Compound, Space group, System, Method, Remark, Result
BaLa2CoS5 (102) surface, #140, "top layer La, then S", r2SCAN, -, moment within spheres of topmost atoms (Co) 2.26 μB
EuCuIn4, Cmcm, "(112) surface, ending in In over Cu", r2SCAN, -, moment within spheres of topmost atoms (Eu) 6.90 μB
1T-lithium titanium disulfide (0001) surface, #164, "top layer half a plane of Li, then S", r2SCAN, -, moment within spheres of topmost atoms (Ti) 0.72 μB
Ca6FeN5, P63/mcm, "(10-12) surface, ending in Ca over N, Ca, N, Ca and N", r2SCAN, -, moment within spheres of topmost atoms (Fe) 2.12 μB
Ba3Mo2O7 (100) surface, #139, "top layer Ba3Mo2O7, then Ba3Mo2O7", r2SCAN+U, -, moment within spheres of topmost atoms (Mo) 1.01 μB
rock-salt europium(II) sulfide (110) surface, #225, "top layer EuS, then EuS", r2SCAN+rVV10, -, moment within spheres of topmost atoms (Eu) 6.84 μB
GdH3, P-3c1, "(0001) surface, ending in 3 H over H", r2SCAN, -, moment within spheres of topmost atoms (Gd) 6.83 μB
Ag4Cu3F10 (001) surface, #139, "top layer F, then Ag", r2SCAN, -, moment within spheres of topmost atoms (Cu) 0.81 μB
Zr5Al3, I4/mcm, "(101) surface, ending in Zr over Al", r2SCAN, -, moment within spheres of topmost atoms (Zr) 0.47 μB
strontium nickel niobate (01-12) surface, #164, "top layer half a plane of O, then SrNbO", r2SCAN+U, -, moment within spheres of topmost atoms (Ni) 1.67 μB
Cr3Rh (110) surface, #223, "top layer half a plane of Rh, then Cr", r2SCAN, -, moment within spheres of topmost atoms (Cr) 3.33 μB
Zn2MnTa2O8 (100) surface, #15, "top layer Zn, then O", r2SCAN+U, -, moment within spheres of topmost atoms (Mn) 4.24 μB
FeCo3Al2, P4/mmm, "(100) surface, ending in half a plane of FeAl2 over 3 Co", r2SCAN, -, moment within spheres of topmost atoms (Fe) 3.25 μB
C9H8MnO6, P21, "(001) surface, ending in 2 H (out of C2H3) over 2 C (out of C2H), CH, C, H (out of C2H), C2H (out of C2H3) and CHO", r2SCAN+rVV10, -, moment within spheres of topmost atoms (Mn) 4.09 μB
C2H4CuN8O2, P-1, "(010) surface, ending in NH over N", r2SCAN+rVV10, -, moment within spheres of topmost atoms (Cu) 0.70 μB
Cs5FeO4 (100) surface, #14, "top layer Cs, then O and Cs", r2SCAN+U+rVV10, "The ionisation energy lies outside the usual range, so it may be wrong", moment within spheres of topmost atoms (Fe) 3.70 μB
MnNi3Al2, P-3m1, "(0001) surface, ending in half a plane of Ni over Al", r2SCAN, -, moment within spheres of topmost atoms (Ni) 0.25 μB; moment within spheres of topmost atoms (Mn) 3.45 μB
Mn3As2, C2/m, "(101) surface, ending in half a plane of Mn over half a plane of Mn, As, As, 2 Mn, half a plane of Mn, half a plane of Mn and As", r2SCAN, -, moment within spheres of topmost atoms (Mn) 4.00 μB
dicobalt arsenide (010) surface, #38, "top layer Co, then As", r2SCAN, -, moment within spheres of topmost atoms (Co) 1.40 μB
CrIr3 (110) surface, #221, "top layer half a plane of Ir, then CrIr", r2SCAN, -, moment within spheres of topmost atoms (Ir) 0.38 μB; moment within spheres of topmost atoms (Cr) 2.87 μB
fergusonite gadolinium tantalate (11-1) surface, #15, "top layer O, then Gd", r2SCAN, -, moment within spheres of topmost atoms (Gd) 6.80 μB
Ti3Si (100) surface, #86, "top layer Ti, then Si and Ti", r2SCAN, -, moment within spheres of topmost atoms (Ti) 1.03 μB
MnPSe3, R-3, "(0001) surface, ending in 3 Se over P", r2SCAN+rVV10, -, moment within spheres of topmost atoms (Mn) 4.38 μB
Sr2AgIrO6 (100) surface, #2, "top layer O, then O and O", r2SCAN, -, moment within spheres of topmost atoms (Ir) 0.63 μB